{"formula": "Rb2ScAgBr6", "sg": "Fm-3m", "case": "biaxially strained by +3% in the (111) plane", "xc": "HSE", "calculated minimum direct energy gap [eV]": 4.252}
{"formula": "Ga2PAs", "sg": "P-4m2", "xc": "r²SCAN", "calculated minimum direct energy gap [eV]": 1.559, "expt.": "GaP0.5As0.5 (alloy, F-43m): smallest direct gap = 2.04 eV (polycrystal, 1e+17 carriers per cm³, 300 K, electroreflectance)"}